Computed values

amorphous InGaZnO4 of low density (5.24 g/cm³), In atom (with a share of the trapped electrons; neighbours O at 2.10, 2.19, 2.34 and 2.63 Å; nearest metal Zn at 2.86 Å; 2.0 Å from the defect) at an O vacancy with one H 3.1 Å away (charge -1; as H on metal; the missing O was bonded to 1 In, 2 Ga and 1 Zn; the metals nearest to the vacant site are Zn at 1.6 Å, In at 2.0 Å, Ga at 2.3 Å, In at 3.2 Å and Ga at 3.4 Å) | r²SCAN ΔSCF (remark: not checked against measurements; a learned potential made the glass; it may ionize in a larger cell; metals trap two of the electrons, and in HSE06 such forms are almost never as stable as charge +1; without the cell's charged background, about 0.2 eV higher per unit of positive charge) | core-electron binding energy shift ΔCEBE of In 3d from the In mean in the defect-free film: -0.90 eV
amorphous In-Ga-Zn-O (In:Ga:Zn = 2:1:3), In atom (neighbours O at 2.01, 2.09, 2.09 and 2.11 Å; nearest metal In at 3.11 Å; 2.25 Å from the defect) at an O vacancy (charge +2; the missing O was bonded to 2 In and 2 Zn; nearest metals Zn at 2.1 Å, In at 2.3 Å, In at 2.3 Å, Zn at 2.4 Å and Zn at 3.5 Å) | r²SCAN ΔSCF (remark: not checked against measurements; a learned potential made the glass; without the cell's charged background, about 0.2 eV higher per unit of positive charge) | core-electron binding energy shift ΔCEBE of In 3d from the In mean in the defect-free film: 0.53 eV
amorphous In-Ga-Zn oxide (In:Ga:Zn = 5:1:3), In atom (neighbours O at 2.02, 2.07, 2.26 and 2.27 Å; H at 1.79 Å; nearest metal Zn at 3.31 Å; 1.79 Å from the defect) at an O vacancy holding two H (charge +2; as one H on metal and a hydroxyl; the missing O was bonded to 2 In, 1 Ga and 1 Zn; nearest metals In at 2.2 Å, Zn at 2.2 Å, In at 2.3 Å, Ga at 2.3 Å and In at 3.4 Å) | r²SCAN ΔSCF (remark: not checked against measurements; a learned potential made the glass; without the cell's charged background, about 0.2 eV higher per unit of positive charge) | core-electron binding energy shift ΔCEBE of In 3d from the In mean in the defect-free film: 0.17 eV
amorphous In-Ga-Zn-O (In:Ga:Zn = 2:3:1), In atom (neighbours O at 2.08, 2.10, 2.11, 2.13 and 2.16 Å; nearest metal Ga at 2.88 Å), defect-free quenched configuration #8 | LAK ΔSCF on r²SCAN geometries (remark: not checked against measurements; a learned potential made the glass) | core-electron binding energy shift ΔCEBE of In 3d from the In mean in the defect-free film: -0.29 eV
am-In2O3, In atom (neighbours O at 2.05, 2.06, 2.07 and 2.11 Å; nearest metal In at 3.32 Å; 2.23 Å from the defect) at an O vacancy (charge +2; the missing O was bonded to 3 In; nearest metals In at 2.1 Å, In at 2.2 Å, In at 2.5 Å, In at 3.4 Å and In at 3.8 Å) | HSE06 ΔSCF on r²SCAN geometries (remark: not checked against measurements; a learned potential made the glass; without the cell's charged background, about 0.2 eV higher per unit of positive charge) | core-electron binding energy shift ΔCEBE of In 3d from the In mean in the defect-free film: 0.73 eV
amorphous In-Ga-Zn-O (In:Ga:Zn = 1:4:1), In atom (with a share of the trapped electrons; neighbours O at 2.07, 2.18, 2.34 and 2.47 Å; nearest metal Ga at 2.64 Å; 1.81 Å from the defect) at an O vacancy (charge 0; the missing O was bonded to 1 In, 1 Ga and 1 Zn; nearest metals Ga at 1.5 Å, In at 1.8 Å, Zn at 2.5 Å, Ga at 3.3 Å and Ga at 3.5 Å) | LAK ΔSCF on r²SCAN geometries (remark: not checked against measurements; a learned potential made the glass) | core-electron binding energy shift ΔCEBE of In 3d from the In mean in the defect-free film: -0.45 eV
amorphous In-Ga-Zn-O (In:Ga:Zn = 5:1:6), In atom (with a share of the trapped electrons; neighbours O at 2.13, 2.13 and 2.22 Å; nearest metal Ga at 2.95 Å; 1.57 Å from the defect) at an O vacancy (charge 0; the missing O was bonded to 2 In and 1 Ga; nearest metals In at 1.6 Å, Ga at 1.7 Å, In at 2.4 Å, Zn at 3.3 Å and In at 3.6 Å) | LAK ΔSCF on r²SCAN geometries (remark: not checked against measurements; a learned potential made the glass; it may ionize in a larger cell) | core-electron binding energy shift ΔCEBE of In 3d from the In mean in the defect-free film: -0.53 eV
amorphous oxide of In and Zn in the atomic ratio 2:1, In atom (neighbours O at 2.09, 2.12, 2.15, 2.21 and 2.28 Å; nearest metal Zn at 3.25 Å; 2.61 Å from the defect) at interstitial H (charge +1; as a hydroxyl; nearest metals In at 2.6 Å, In at 2.6 Å, In at 2.6 Å, In at 2.7 Å and Zn at 2.8 Å) | HSE06 ΔSCF on r²SCAN geometries (remark: not checked against measurements; a learned potential made the glass; includes a lasting rearrangement of the glass; without the cell's charged background, about 0.2 eV higher per unit of positive charge) | core-electron binding energy shift ΔCEBE of In 3d from the In mean in the defect-free film: 0.63 eV
amorphous In-Ga-Zn-O (In:Ga:Zn = 1:2:1), In atom (neighbours O at 2.13, 2.15, 2.17, 2.24, 2.31, 2.37 and 2.59 Å; nearest metal Ga at 3.00 Å), defect-free quenched configuration #5 | r²SCAN ΔSCF (remark: not checked against measurements; a learned potential made the glass) | core-electron binding energy shift ΔCEBE of In 3d from the In mean in the defect-free film: -0.14 eV